DFT results

1. As on Ga's site near the interface of Al2O3 on As-terminated In0.5Ga0.5As(001), 2.2 Å into the In0.5Ga0.5As from interface 2, the lower As-terminated (001) face of In0.5Ga0.5As against Al2O3, at a site bonded to 4 As: HISS (remark: one site in one model; shallow levels aren't counted; includes a wider rearrangement of the stack) stable defect charge at E_F − E_V = 0, with E_V that of In0.5Ga0.5As 2 e, stable charge q at the In0.5Ga0.5As conduction-band edge Fermi level position 0.00 e